DFT results

r2SCAN meta-GGA predicts that tetragonal YNi₂P₂ in I4/mmm, tetragonal has an elastic constant (C11) of 285 GPa, an elastic constant (C12) of 70.2 GPa, an elastic constant (C13) of 109 GPa, an elastic constant (C33) of 257 GPa, an elastic constant (C44) of 115 GPa and an elastic constant (C66) of 64.0 GPa.